Computed values

## one N atom replacing one O atom in a-InGaZnO4 at a reduced density of 5.24 g/cm³, in place of an O atom that had two Ga neighbors at 1.81 and 1.86 Å and one Zn neighbor at 2.00 Å
HSE06 results
remark: a learned potential made the glass; not checked against measurements, and a related check on crystals missed; a single hole may be bound too weakly; one site in one model; includes a lasting rearrangement of the glass
donor ionization energy (+/0): 1.54 eV
charge-state transition level (+/0) referenced to the VBM: 1.05 eV

## H_i in a-In-Ga-Zn-O (In:Ga:Zn = 1:1:2), realization no. 1 of the 162-atom cell
HISS results
remark: a learned potential made the glass; not checked against measurements
conduction band minimum minus the (+1/-1) transition level from the lowest formation energy over sites in each charge state (only the hydride included for -1): -0.47 eV
+1/-1 transition level depth below the conduction band edge, from the global-minimum site of each charge state: -0.28 eV

## interstitial O in amorphous In2O3, at a site where it rests at charge 0 as a peroxide ion, with O bonded to In at 2.13 Å, and O bonded to In at 2.11 Å, In at 2.17 Å
r2SCAN results
remark: a learned potential made the glass; not checked against measurements, and a related check on crystals missed; the RPA puts such levels lower in energy; one site in one model; includes a lasting rearrangement of the glass
charge-state transition level (0/2-) under the CBM: 0.52 eV

## hydrogen interstitial defect in a-In-Zn-O, In/Zn = 2/1, realization no. 5 of the 168-atom cell
DD-PBE0 results
remark: a learned potential made the glass; not checked against measurements
conduction band minimum minus the (+1/-1) transition level from the lowest formation energy over sites in each charge state (only the hydride included for -1): -0.83 eV
+1/-1 transition level depth below the conduction band edge, from the global-minimum site of each charge state: -0.75 eV